Computed values

[r²SCAN+rVV10] 4H-SiC(000-1), with one F on each top C atom, etch step F(g) → F (on its neighbour Si), with the surface's C-Si parted (the first reaction of F• near the C-Si back bond of (*Si)3CF), 0.98 nm² cell (remark: this method missed its lab check on barriers; another bond may react more easily; on the hexagonally stacked one of this polytype's two terraces; semilocal DFT tends to lower or remove radicals' barriers): intrinsic barrier from the adsorbed state = 0.06 eV, transition state energy with respect to the separated reactants = -0.05 eV, E_a,rev = 2.30 eV
[ωB97M-V/C-PCM//B3LYP-D4] aqueous oxidation of the Si-Sb bond of SiF3-SbH2 (a cluster model of antimony-doped silicon) by peracetic acid, 3 additional explicit water molecules, 1 M etchant, stepwise oxidation (remark: this method missed its lab check): relative Gibbs energy of the pre-reactive complex (25 °C, separated reactants as zero) = 37.8 kJ/mol, Gibbs energy of activation for TS1 measured from the separated reactants (Si-O formation and H transfer, 25 °C) = 43.3 kJ/mol, ΔG(separated reactants → intermediate adduct) at 25 °C = 45.8 kJ/mol, Gibbs energy of the second transition state relative to the separated reactants (Si-O forms, Sb-O forms, Si-Sb breaks, O-O breaks and H transfer, 25 °C) = 67.0 kJ/mol, Gibbs free energy change from the separated reactants to the product complex at 25 °C = -400.7 kJ/mol
[transition-state theory on HSE06-D3(BJ)//r²SCAN+rVV10 with a CCSD(T) cluster correction] Si(110) with a monolayer of H (one on each outermost Si atom), etch step (*Si)(*SiH)2Si• + BCl3(g) → (*Si)(*SiH)2SiCl + BCl2(g) (the dangling bond taking Cl from BCl3), simulation box with 1.25 nm² in-plane area (remark: this method missed its lab check on barriers; semilocal DFT tends to lower or remove radicals' barriers; the products lie above the transition state): log10 of the reaction rate per free site in s⁻¹ from the gas phase at 1 Torr and 25 °C = -12.3, log10 of the reaction rate per free site in s⁻¹ from the gas phase at 1 Torr and 250 °C = -6.0, log10 of the reaction rate per free site in s⁻¹ from the gas phase at 1 Torr and 600 °C = -2.5, log10(k/s⁻¹) for barrier crossing from the adsorbed state at 25 °C = -6.4, log10(k/s⁻¹) for barrier crossing from the adsorbed state at 250 °C = 1.7, log10(k/s⁻¹) for barrier crossing from the adsorbed state at 600 °C = 6.1
[HSE06 ΔSCF on r²SCAN+rVV10 geometries] ZrO₂(1̄11) (monoclinic, hydroxylated, bridging OH at 4.5 nm⁻²), C atom (bonded to 3 H and C; one of 2 alike) of intact adsorbed ZnEt2, surface coverage 0.75 nm⁻² (remark: its lab check passed, but had no case like this; a bond of the surface opens): C 1s binding energy (referenced to the vacuum level of the adsorbate-free surface, calibrated to one measured line) = 288.96 eV
[r²SCAN] amorphous ternary oxide containing gallium and zinc in a mole ratio of 2 to 1, O atom (bonded to 2 Ga and 1 Zn; 3.62 Å from the defect) at interstitial H (charge +1; as a hydroxyl; nearest metals Ga at 2.4 Å, Zn at 2.5 Å, Ga at 2.6 Å, Ga at 3.0 Å and Ga at 3.1 Å) (remark: not checked against measurements; a learned potential made the glass; without the cell's charged background, about 0.2 eV higher per unit of positive charge; with the core hole its sign may differ): initial-state contribution to the O 1s binding energy shift from the average over O atoms in the defect-free film = -0.29 eV, initial-state O 1s core-level binding energy shift relative to the same atom in the defect-free structure = -0.12 eV
[GGA-PBEsol] amorphous SiO2 with 4.1 OH per nm², band of the bend of OH bonded to Si (mixed with the motion of the slab's own bonds; the higher in wavenumber of 2 such; one mode per cell) at the reacting site before the step O-H* + Si(nPr)Cl3 → O-Si(nPr)Cl2* + HCl, 1.5 nm² cell (remark: such values missed their lab check in r2SCAN+rVV10; one small patch, and a learned potential made the glass; less sure, as it couples to atoms that were held): harmonic frequency = 852 cm⁻¹
[ωB97M-V//ωB97X-D3(BJ)] gaseous RuH2Cl2: ground-state spin multiplicity = 3
[optB88-vdW on rev-vdW-DF2 geometries] bare tetragonal W₂N(001), of the β-Mo₂N type, ordered monolayer of the carboxylic acid C5H10O2 (R-COOH → RCOO* + ½ H2, R = butyl), coverage 5.46 molecules nm⁻², 1 per surface cell (remark: not checked against measurements; the uncoated surface has a lower, rebuilt form): per-molecule reaction energy ΔE_r (from the uncoated surface and gaseous reactant, ΔE_r < 0 favorable) = -3.34 eV
[RPBE//rev-vdW-DF2] reaction Cu(acac)2(g) + 4 Al(CH3)3(g) → CuAl2(s) + 2 Al(acac)(CH3)2(g) + 8 CH3(g), acac: acetylacetonate (remark: this method missed its lab check, putting depositions too far uphill): reaction energy from total electronic energies = 8.26 eV, reaction free energy at 200 °C with each gas at 1 bar = 4.69 eV, reaction free energy at 300 °C with each gas at 1 bar = 4.08 eV, reaction free energy at 400 °C with each gas at 1 bar = 3.47 eV
[optB88-vdW//rev-vdW-DF2] AlH₂Br on Al-terminated ZrAl₃(110) with the ZrAl₃-type (D0₂₃) structure (remark: the same calculation in rev-vdW-DF2 missed its lab check on binding energies): harmonic-oscillator adsorption free energy at 10 Pa, 200 °C = -0.83 eV, harmonic-oscillator adsorption free energy at 10 Pa, 300 °C = -0.57 eV, harmonic-oscillator adsorption free energy at 10 Pa, 400 °C = -0.31 eV
[rev-vdW-DF2//r²SCAN+rVV10] (011̄2) surface of α-AlF₃ at its pentacoordinate site, reaction Al* + 3 F* + 2 Htfac(g) → Al vacancy + AlF(tfac)2(g) + 2 HF(g) (tfac = trifluoroacetylacetonate) at a top Al atom (originally bonded to 5 F), periodic surface cell, 1.92 nm² in area (remark: r2SCAN+rVV10 missed its lab check on which materials etch): overall reaction energy per atom removed = 3.94 eV
[r²SCAN+rVV10] shorted FeCAP made of (001)-oriented Pca21 HfO₂ and (111)-oriented, titanium-terminated TiN electrodes, 8 cation planes thick, rock-salt TiN strained to fit the film, abrupt single-domain model, polarization counted from cubic fluorite, with 1/2 O removed and 1/2 F added for each outermost cation at its top interface, polarized away from the top interface, at the interface that the polarization points away from (remark: not checked against measurements): height of the film's outermost O atom relative to its last cation plane = 1.65 Å
[GGA-PBEsol] diffusion of Co atoms along the Σ5 (310) symmetric tilt grain boundary ([001] tilt axis) in bcc Nb (remark: the same calculation in r2SCAN missed its lab check): energy of substitutional Co paired with an Nb-site vacancy, relative to the lowest-energy Co state there = 0.62 eV
[r²SCAN] amorphous multicomponent oxide with In, Ga and Zn cations in a mole ratio of 3:1:2, O atom (bonded to 2 In and 2 Zn; 2.80 Å from the defect) at interstitial H (charge +1; as a hydroxyl; nearest metals Zn at 2.5 Å, In at 2.5 Å, In at 2.8 Å, In at 2.9 Å and Ga at 2.9 Å) (remark: not checked against measurements; a learned potential made the glass; without the cell's charged background, about 0.2 eV higher per unit of positive charge; with the core hole its sign may differ): initial-state contribution to the O 1s binding energy shift from the average over O atoms in the defect-free film = 0.05 eV, initial-state O 1s core-level binding energy shift relative to the same atom in the defect-free structure = 0.10 eV
[optB86b-vdW on r²SCAN geometries] NbAl3 [I4/mmm], Ca migration by the vacancy mechanism, on Al's site, paired with a vacancy of Al (remark: the same calculation in r2SCAN missed its lab check): Q at fixed vacancy concentration = 1.29 eV
[HISS] S-decorated O vacancy near the interface of amorphous HfO₂ on amorphous InGaZnO₄, d_int = 0.8 Å (in a-InGaZnO₄, from interface #1) (remark: one site in one model; a metastable level in HSE06; the glass itself may hold the carrier; the passivant doesn't stay bonded at the defect; includes a wider rearrangement of the stack; an unsure charge correction; the same calculation in HSE06 missed its lab check): defect level (+6/+5) above E_V of a-InGaZnO₄ = 2.82 eV
[ωB97M-V//ωB97X-D3(BJ)] Co(acac)2 + HI → Co(acac)I + Hacac (gas phase), Hacac: acetylacetone (enol), acac: acetylacetonate (remark: this method missed its lab check on transition metals' reaction enthalpies): ΔH_r(T = 298 K) = 18.7 kJ/mol, ΔG_r at 1 bar and 100 °C = 0.9 kJ/mol, ΔG_r at 1 bar and 200 °C = -4.0 kJ/mol, ΔG_r at 1 bar and 300 °C = -8.8 kJ/mol, ΔG_r at 1 bar and 400 °C = -13.5 kJ/mol
[harmonic transition-state theory on RPBE//rev-vdW-DF2] Hf(NH2)F2(a) → Hf(NH)F2(a) + H(a) on HfN(100)-Hf/N (remark: the barrier may be too low, as DFT didn't follow the whole path): base-10 logarithm of the forward reaction rate constant in s⁻¹ at 200 °C = 5.3, base-10 logarithm of the forward reaction rate constant in s⁻¹ at 300 °C = 6.6, base-10 logarithm of the forward reaction rate constant in s⁻¹ at 400 °C = 7.6, log10 of the backward rate constant in site⁻¹ s⁻¹ at 300 °C and unit coverages = 2.2
[HSE06 ΔSCF on r²SCAN+rVV10 geometries] pristine (110) facet of rutile-type TiO₂, C atom (in C2H3O2; bonded to 2 O and C) of reacted acetic acid (split into C2H3O2 (on Ti) and H (on O)), surface coverage 0.87 nm⁻² (remark: other products may be lower; less sure, as electrons probably drifted into a level that the hole pulls down): C 1s binding energy (referenced to the vacuum level of the adsorbate-free surface, calibrated to one measured line) = 294.95 eV
[optB86b-vdW on r²SCAN geometries] HfB₂ [P6/mmm, #191], Zn replacing Hf (remark: not checked against measurements; may not be converged with the cell's size): Zn impurity formation energy, referenced to bulk Zn and bulk Hf = 4.59 eV
[optB88-vdW//rev-vdW-DF2] reaction Ru(Me-amd)2(CO)2* → Ru(CH3NC(CH3)NCH2)(Me-amd)(CO)2* + H* on Al/Ru-terminated RuAl(110), Me-amd: N,N'-dimethylacetamidinate (remark: the same calculation in rev-vdW-DF2 missed its lab check): activation energy from the adsorbed reactant = 0.39 eV, transition-state energy relative to the gas-phase reactant = -3.76 eV
[RPBE on rescaled rev-vdW-DF2 geometries] single Zn_N substitution 4.3 Å below the (100) surface of TiN (remark: the same calculation in rev-vdW-DF2 missed its lab check on pure metals): E_subst(Zn_N) relative to Zn(s) and NH₃(g) − 3/2 H₂ = 5.78 eV
[r²SCAN] amorphous In-Ga-Zn oxide (In:Ga:Zn = 2:1:2), Ga atom (bonded to 4 O at 1.81 to 1.88 Å), defect-free, quenched sample 5 (remark: such values missed their lab check; a learned potential made the glass): ⁷¹Ga QCC (C_Q) = -14.7 MHz, EFG asymmetry parameter η = 0.78
[HSE] fluorite CaF₂, Er replacing Ca: shortest Er–F separation, defect charge +1 = 2.27 Å, Er dopant offset from the lattice site at q = +1 = 0.00 Å, shortest Er–F separation, defect charge 0 = 2.28 Å, Er dopant offset from the lattice site at q = 0 = 0.17 Å